First-principles data

Mg substituting for Cu at the Σ5 (210)[001] symmetric tilt grain boundary in fcc Cu, one Mg atom per 0.14 nm² of boundary, pulled along its normal at 0 K with the lateral lattice held, 30-site bicrystal 3.6 Å across at its narrowest with boundaries 12 Å apart / r²SCAN (remark: not checked against measurements) / gain in theoretical tensile strength over the clean boundary (negative if weakened) -31.5 %